compound  symmetry  case  method  remark  result
alpha-quartz SiO2  P3221  P on Si's site next to S on O's site, charge 0, spin 1/2, about C1 symmetry, nucleus: O with 2 Si at 1.61 Å, 4.81 Å from the atom with the most spin  DFT-HSE06  this charge is never the stable one  p-projected spin magnetization within the atom's PAW sphere 0.007 electrons
hydroxylated monoclinic-phase HfO<sub>2</sub>(-111) at 2.3 terminal plus 2.3 bridging OH per nm²  -  reaction OH* + H2O2 → OOH* + H2O (surface group's replacement), 1.31 nm² cell  r²SCAN+rVV10  includes a rearrangement of the surface; the reference surface relaxed to a lower form; the surface rearranged as it relaxed  zero-point energy correction to the adsorption energy before reaction 0.06 eV